crystal; symmetry; case; method; remark; result; observed
tetragonal V2CN; P4/mmm; -; r2SCAN; -; "electronic density of states near the Fermi level (within about 0.2 eV) 0.658 states/eV per atom; mean Fermi velocity ⟨v_F⟩ 4.656 10⁵ m/s"; -
hexagonal In3ScC3 (11-20) surface; P-6m2; 3.8 Å thick film; PBEsol; -; electronic density of states near the Fermi level (within about 0.2 eV) 0.491 states/eV per atom; -
hexagonal Al2CuAg (11-20) surface; P-6m2; 7.1 Å thick film; PBE; doubtful; electronic density of states near the Fermi level (within about 0.2 eV) 0.318 states/eV per atom; -
indium bismuthide; -; (100)-oriented slab, thickness t ≈ 10 Å; PBE; -; electronic density of states near the Fermi level (within about 0.2 eV) 0.400 states/eV per atom; -
tetragonal Al2CuNi (110) surface; P4/mmm; 6.2 Å thick film; PBE; -; electronic density of states near the Fermi level (within about 0.2 eV) 0.425 states/eV per atom; -
CrB-type CaSi; Cmcm; -; PBE; -; "electronic density of states near the Fermi level (within about 0.2 eV) 0.450 states/eV per atom; mean Fermi velocity ⟨v_F⟩ 3.736 10⁵ m/s"; -
orthorhombic Ni2PdPt; Pmmm; -; PBE; -; "electronic density of states near the Fermi level (within about 0.2 eV) 1.501 states/eV per atom; spin polarization ratio near the Fermi energy -66.40 %; largest local magnetic moment (spin contribution) 0.799 μ_B"; -
Co3Pd; Imm2; (100) surface, 7.7 Å film; PBEsol; -; "electronic density of states near the Fermi level (within about 0.2 eV) 1.128 states/eV per atom; spin polarization ratio near the Fermi energy -82.09 %; largest local magnetic moment (spin contribution) 1.981 μ_B"; -
monoclinic PdCo (100) surface; C2/m; 17.4 Å thick film; r2SCAN; -; "electronic density of states near the Fermi level (within about 0.2 eV) 0.854 states/eV per atom; spin polarization ratio near the Fermi energy -70.07 %; largest local magnetic moment (spin contribution) 2.220 μ_B"; -
TiGeSi; C2/c; (001) surface, 8.6 Å film; PBEsol; -; electronic density of states near the Fermi level (within about 0.2 eV) 0.809 states/eV per atom; -
B20 MnSi; P213; -; PBE; -; "electronic density of states near the Fermi level (within about 0.2 eV) 0.618 states/eV per atom; spin polarization ratio near the Fermi energy -49.70 %; largest local magnetic moment (spin contribution) 1.011 μ_B"; ordered moment 0.4 μB (B20, for Mn, approximate, helical ordered state)
CsCl-type AgLi; -; -; LDA; -; "electronic density of states near the Fermi level (within about 0.2 eV) 0.297 states/eV per atom; mean Fermi velocity ⟨v_F⟩ 9.996 10⁵ m/s"; -
NiW; -; (110) film, about 9 Å thick; LDA; -; electronic density of states near the Fermi level (within about 0.2 eV) 0.916 states/eV per atom; -
monoclinic Al4Ti (110) surface; C2/m; 9.0 Å thick film; WC; -; electronic density of states near the Fermi level (within about 0.2 eV) 0.672 states/eV per atom; -
InGaNSb; Cm; sheet, 1 layer; PBEsol; doubtful; electronic density of states near the Fermi level (within about 0.2 eV) 0.217 states/eV per atom; -
cubic AlCoNi (110) surface; F-43m; 7.8 Å thick film; PBE; -; "electronic density of states near the Fermi level (within about 0.2 eV) 1.300 states/eV per atom; spin polarization ratio near the Fermi energy -67.58 %; largest local magnetic moment (spin contribution) 1.314 μ_B"; -